Simulation summary

The (010) surface of CaMnSb3 in Pbcm was studied in r2SCAN meta-GGA, where its work function φ equals 4.1 eV. Within r2SCAN meta-GGA, Be2Si2C3 in I-4m2 is found to have an average volume per atom of 9 Å^3/atom. Within r2SCAN meta-GGA, Au5Zn4Al in P4/mmm (remark: with spin-orbit coupling) is found to have an E$_{hull}$ (compound itself excluded from the hull) of 36 meV per atom. Within r2SCAN meta-GGA, tetragonal Zn$_2$SnAs$_2$Se in No. 119 is found to have an average volume per atom of 24 Å^3/atom. Within r2SCAN meta-GGA, a (201)-oriented tetragonal K$_4$Zn$_2$Sn$_{12}$Ge$_9$ surface in No. 131 (remark: may be polar) is found to have a γ$_{surf}$ of 0.7 J m⁻². a (118)-oriented tetragonal Ba$_3$La$_2$Te$_{10}$ surface in No. 139 was studied in r2SCAN+rVV10, where its γ$_{surf}$ equals 0.5 J m⁻². Within r2SCAN meta-GGA, orthorhombic ZrW$_2$N$_4$ in No. 60 is found to have a mean linear thermal expansion coefficient at 300 K within the full quasi-harmonic approximation (r2SCAN) of 4.0 ppm/°C, a r²SCAN fraction of the positive part of CTE(300 K) compensated by modes with γ$_i$ < 0 of 0.00 % and a ratio of lattice thermal conductivity to coefficient of linear thermal expansion at 300 K (r2SCAN) of 6.37 MW/m. orthorhombic Na$_3$Ag$_2$AuS$_3$ in No. 63 was studied in r2SCAN meta-GGA, where its bulk modulus equals 20 GPa. Within r2SCAN+rVV10, GeS in R-3m is found to have a formation enthalpy of -0.3 eV/atom. Measurements on GeS (orthorhombic, Pnma) find a formation enthalpy of -69 kJ/mol. BeAl2O4 in Fd-3m (temperature: 300, grain: 20) was studied in r2SCAN meta-GGA, where its r2SCAN BTE lattice thermal conductivity along c at 300 K equals 34.95 W/(m·K). Experimentally, BeAl2O4 (Pnma) has a thermal conductivity of 23 W/(m K) (single crystal, undoped). Within r2SCAN meta-GGA, tetragonal Mg$_3$(SO$_4$)$_2$(OH)$_2$ in No. 96 is found to have a modulus of elasticity in shear of 42 GPa and an E-modulus of 108 GPa. The (2$\bar{1}$$\bar{1}$3) surface plane of rhombohedral (Se$_6$)(Te$_3$Se$_3$) in No. 146 was studied in r2SCAN+rVV10, where its γ$_{surf}$ equals 0.2 J m⁻².